Computed values

rev-vdW-DF2//r2SCAN+rVV10 run on HBr-covered GaAs(110) (4.4 HBr/nm², initially bare), removal of one surface atom as GaBr(g), 1.35 nm² cell (remark: not checked against measurements; an upper bound) finished: removal energy of the most easily removed site found, with surface species providing any ligands = 2.76 eV
RPBE run on 4-atom In nucleus on a Pt(111) substrate, unreacted with the surface (remark: the same calculation in r2SCAN+rVV10 missed its lab check) finished: E_upright/heaped − E_flat = 1.05 eV
HSE06-D3(BJ)//r2SCAN+rVV10 run on otherwise adsorbate-free Ge(001)-(2×1), reaction SiH3* → SiH2* + H* (decomposition of an adsorbed fragment; the group's H moves to a surface Ge atom that is three or more bonds from its site, and its Si atom bonds to a surface Ge atom that is two bonds from its site) at the two atoms of one dimer (Ge-SiH3 and Sn-H), 2.56 nm² cell (remark: not checked against measurements; a bare dimer is flat rather than buckled in some state) finished: reaction energy (ΔE_rxn) = 0.38 eV, reaction energy for forming the product at the most favorable site found = -0.13 eV
PBE0-D3(BJ)//ωB97X-D3(BJ) run on gas-phase dissociative ionization e⁻ + Ge(MeCp)2 → Ge(MeCp) + MeCp⁺ + 2 e⁻ (remark: not checked against measurements; a ground state's spin is unsure) finished: 0 K thermochemical threshold energy = 10.57 eV